Computed values

We ran r2SCAN+rVV10 on (Er, Ta) co-doped rutile TiO₂ with 1 Er and 1 Ta on Ti sites in 8 formula units (lowest-energy configuration found, relaxed to zero stress, space group Cm, parent rutile axes with a ≤ b) (remark: not checked against measurements; the cell is polar, so this may be a frozen ferroelectric's response; undoped rutile TiO2 comes out much too soft; includes local shifts around the defects) and found that its P_ionic from formal oxidation states is 3.5 μC cm⁻².
When L12 PtCu₃ is calculated with r2SCAN (remark: not checked against measurements), the electron-phonon coupling constant λ is 0.128, the transport lambda from the Eliashberg transport spectral function, 2∫α²_trF(ω)/ω dω is 0.136 and the Allen-Dynes logarithmic average phonon frequency is 15.1 meV.
We ran RPBE//rev-vdW-DF2 on H₂ dissociation (H₂* → 2 H*) on Ru(0001) with 5.9 preadsorbed C₂H₅ per nm² (1.02 nm² surface supercell) (remark: not checked against measurements; a stray imaginary mode, so a lower structure may lie near; an adsorbed state may be short-lived) and found that its energy change of the surface reaction, each species adsorbed on its own is -0.96 eV.
We ran r2SCAN+rVV10//rev-vdW-DF2 on I2 adsorbed on Si-terminated IrSi(011) (axes b < a < c) (remark: the same calculation in rev-vdW-DF2 missed its lab check; some starts fell apart, so it may be short-lived) and found that its chemisorption or physisorption energy (negative if bound) is -1.32 eV and its energy of formation from HI(g) and H₂(g) is -1.22 eV.